When SrMgSn(PO4)2 (space group P-1) is calculated with r2SCAN, the electron density-of-states effective mass is 3.8 m_0, the electron effective density of states (Nc) at 300 K is 1.9e+20 per cm³, the energy separation to the next conduction band is 0.65 eV, the hole effective mass is 2.8 m_0, the hole density-of-states effective mass is 6.5 m_0 and the effective density of states for holes at T = 300 K is 4.1e+20 per cm³.

When sulfuryl fluoride (space group P41212) is calculated with HSE06, the calculated smallest valence-to-conduction band separation at the same k-point is 8.36 eV and the calculated band gap including spin-orbit coupling is 8.34 eV.

We ran r2SCAN on the Hf-Fe-Sn compound Hf3Fe8Sn (space group R3m) and found that its single-crystal elastic constant C11 is 283 GPa, its single-crystal elastic constant C12 is 100 GPa, its single-crystal elastic constant C13 is 88.1 GPa, its single-crystal elastic constant C33 is 289 GPa, its single-crystal elastic constant C44 is 79.6 GPa and its single-crystal elastic constant C14 is -14.5 GPa.

We ran r2SCAN on Mg2GaCrN4 (space group Pmn21) and found that its hole effective mass along the c axis is 2.1 m_0, its hole effective mass along b is 8.1 m_0 and its hole effective mass along a is 8.7 m_0.

When the Sr-Mg-Rh compound SrMgRh (space group P-62m) is calculated with r2SCAN, the magnitude of the Mg quadrupole coupling constant is 3.57 MHz and the highest ν_NQR(Mg) is 1.07 MHz.

When Cs2Pm2PaSe6 (cesium promethium protactinium selenide) (space group C2/m) is calculated with r2SCAN+rVV10, the electron density-of-states effective mass is 1.1 m_0, the electron effective density of states (Nc) at 300 K is 3e+19 per cm³, the gap to the next-higher conduction band in the same spin channel is 0.03 eV, the energy distance to the bottom of the conduction band of opposite spin is 0.08 eV, the hole density-of-states effective mass is 12 m_0 and the effective density of states for holes at T = 300 K is 1e+21 per cm³.

We ran r2SCAN+rVV10 on AlTaCl8 (aluminum tantalum chloride) (space group Cmcm) and found that its E_above_hull is 23 meV/atom, its energy of cohesion is 3.97 eV atom⁻¹, its calculated density is 3.05 g/cc and its heat of formation with spin-orbit effects included is -1.710 eV atom⁻¹.

We ran HSE06 on ZnAg2SiO4 (space group I-4) and found that its calculated smallest valence-to-conduction band separation at the same k-point is 2.53 eV and its calculated band gap including spin-orbit coupling is 2.06 eV.

We ran r2SCAN on U2Na2SiO8F2 (space group I41/amd) and found that its ΔE_f is -3.2 eV atom⁻¹.

We ran r2SCAN+rVV10 on C13H21NO3 (space group P21) and found that its mean Bader charge on carbon atoms is 0.33 e, its mean Bader charge on hydrogen atoms is 0.03 e, its mean Bader charge on oxygen atoms is -1.21 e and its mean Bader charge on nitrogen atoms is -1.24 e.

We ran HSE06 on V2FrSbO8 (space group P-3) and found that its calculated smallest valence-to-conduction band separation at the same k-point is 4.58 eV, its calculated band gap including spin-orbit coupling is 4.42 eV and its calculated direct gap E_g,dir with spin-orbit coupling included is 4.57 eV.

When Ni4Co2PdSe12 (nickel cobalt palladium selenide) (space group C2/m) is calculated with r2SCAN+rVV10, the plasma frequency ω_p is 2.60 eV, the rms electron group velocity at E_F is 3.45 ×10⁵ m/s, the figure of merit ρ_0λ is 27.8 ×10⁻¹⁶ Ω m², the plasma frequency along the direction where it is lowest is 2.16 eV, the maximum plasma energy ħω_p is 3.22 eV and the resistivity × MFP along the best axis is 19.9 ×10⁻¹⁶ Ω m².